Computed values

compound & symmetry & functional & result \\
\hline
Rh2Bi3 & P63/mmc & r2SCAN & mean Bader atomic volume of rhodium 20.1 Å^3; mean Bader atomic volume of bismuth 25.6 Å^3 \\
ZnCrO$_{4}$ & C2/m & r2SCAN & mean Bader atomic volume of zinc 8.7 Å^3; mean Bader atomic volume of chromium 7.2 Å^3; mean Bader atomic volume of oxygen 14.4 Å^3 \\
La$_{2}$NbO$_{5}$ & I4/m & r2SCAN & mean Bader atomic volume of lanthanum 18.6 Å^3; mean Bader atomic volume of niobium 13.2 Å^3; mean Bader atomic volume of oxygen 14.9 Å^3 \\
Na$_{2}$NpSbTe$_{4}$ & P2/m & r²SCAN+rVV10 & mean Bader atomic volume of sodium 10.2 Å^3; mean Bader atomic volume of neptunium 23.8 Å^3; mean Bader atomic volume of antimony 25.3 Å^3; mean Bader atomic volume of tellurium 46.6 Å^3 \\
NbCo$_{4}$Cu & F-43m & r2SCAN & mean Bader atomic volume of niobium 13.6 Å^3; mean Bader atomic volume of cobalt 11.7 Å^3; mean Bader atomic volume of copper 12.5 Å^3 \\
MgMnF$_{6}$ & P-31c & r²SCAN+U & mean Bader atomic volume of magnesium 4.6 Å^3; mean Bader atomic volume of manganese 6.1 Å^3; mean Bader atomic volume of fluorine 13.2 Å^3 \\
Mo3PdN & Pm-3m & r2SCAN & mean Bader atomic volume of molybdenum 14.1 Å^3; mean Bader atomic volume of palladium 17.9 Å^3; mean Bader atomic volume of nitrogen 8.0 Å^3 \\
RbCdSnCl$_{5}$ & C2/c & r²SCAN+rVV10 & mean Bader atomic volume of rubidium 29.2 Å^3; mean Bader atomic volume of cadmium 20.4 Å^3; mean Bader atomic volume of tin 22.6 Å^3; mean Bader atomic volume of chlorine 35.6 Å^3 \\
TiV(PO$_{4}$)$_{2}$ & P1 & r²SCAN+U & mean Bader atomic volume of titanium 7.2 Å^3; mean Bader atomic volume of vanadium 10.5 Å^3; mean Bader atomic volume of phosphorus 2.8 Å^3; mean Bader atomic volume of oxygen 15.2 Å^3 \\
KInAs$_{2}$O$_{7}$ & P-1 & r2SCAN & mean Bader atomic volume of potassium 20.6 Å^3; mean Bader atomic volume of indium 11.6 Å^3; mean Bader atomic volume of arsenic 7.9 Å^3; mean Bader atomic volume of oxygen 16.5 Å^3 \\
CsPbMoF6 & Imma & r²SCAN+U & mean Bader atomic volume of cesium 37.7 Å^3; mean Bader atomic volume of lead 21.5 Å^3; mean Bader atomic volume of molybdenum 13.3 Å^3; mean Bader atomic volume of fluorine 16.3 Å^3 \\
Mg$_{6}$ZnFeO$_{8}$ & P4/mmm & r²SCAN+U & mean Bader atomic volume of magnesium 4.5 Å^3; mean Bader atomic volume of zinc 8.4 Å^3; mean Bader atomic volume of iron 8.9 Å^3; mean Bader atomic volume of oxygen 13.4 Å^3 \\
Y$_{4}$RhGa & C2/c & r2SCAN & mean Bader atomic volume of yttrium 21.9 Å^3; mean Bader atomic volume of rhodium 31.2 Å^3; mean Bader atomic volume of gallium 39.4 Å^3 \\
C2H9Cl2N5 & P21/c & r²SCAN+rVV10 & mean Bader atomic volume of carbon 4.3 Å^3; mean Bader atomic volume of hydrogen 2.7 Å^3; mean Bader atomic volume of nitrogen 14.7 Å^3; mean Bader atomic volume of chlorine 32.9 Å^3 \\
CaRuIrC2 & I-4m2 & r2SCAN & mean Bader atomic volume of calcium 13.6 Å^3; mean Bader atomic volume of ruthenium 15.1 Å^3; mean Bader atomic volume of iridium 17.2 Å^3; mean Bader atomic volume of carbon 12.6 Å^3 \\
Cr2TiO8 & C2/c & r²SCAN+rVV10 & mean Bader atomic volume of chromium 7.1 Å^3; mean Bader atomic volume of titanium 7.2 Å^3; mean Bader atomic volume of oxygen 16.1 Å^3 \\